Iron substituting for vanadium in barium orthovanadate [R-3m, #166] (at the defect's most favorable μ limit) was studied in r2SCAN with HSE06 band edges (remark: further charges may be stable), where its defect formation energy E^f for a mid-gap Fermi level equals 0.46 eV.
Within r2SCAN with HSE06 band edges, bromine substituting for nitrogen in gallium mononitride (at the defect's most favorable μ limit) (remark: further charges may be stable) is found to have a formation energy at the VBM for charge state +2 of -0.21 eV, a formation energy at the VBM for charge state +1 of 2.88 eV and a formation energy at the VBM for charge state 0 of 6.05 eV.
The (010) surface of CuPO3F [P-1] (ending in half a plane of O over CuO, F, P, O, half a plane of O and F) was studied in DFT (r2SCAN), where its surface energy σ equals 0.29 J m-2.
Zr on Sc's site in thortveitite (Sc2Si2O7) [C2/m] was studied in hybrid DFT (HSE06), where its charge-state transition level (+/0) referenced to the VBM equals 5.36 eV and its charge-state transition level (+/0) under the CBM equals 1.03 eV.
F on S's site in As2SeS2 [P21/c] (site 4e at 0.37 0.63 0.38) was studied in hybrid DFT (HSE06) (remark: further charges may be stable), where its charge-state transition level (+/-) referenced to the VBM equals 1.21 eV and its charge-state transition level (+/-) under the CBM equals 0.58 eV.
Aluminum substituting for zinc in LaZnPO [P4/nmm, #129] was studied in hybrid DFT (HSE06) (remark: further charges may be stable), where its charge-state transition level (+/0) referenced to the VBM equals 1.43 eV and its charge-state transition level (+/0) under the CBM equals 0.00 eV.
Within r2SCAN+rVV10, indium(II) telluride [R3m, #160] is found to have an electron affinity of the monolayer of 3.73 eV, a layer thickness d (between outermost atomic centres) of 5.55 Å, a relaxation strain of the exfoliated layer of -0.3 %, a center-to-center distance between adjacent layers in the bulk of 8.89 Å and a distance of closest approach between atoms of different layers of 4.17 Å.
Within hybrid DFT (HSE06), aluminum substituting for magnesium in Ba2MgBiSb [Cmc21, #36] is found to have a charge-state transition level (+/0) referenced to the VBM of 1.18 eV and a charge-state transition level (+/0) under the CBM of 0.02 eV.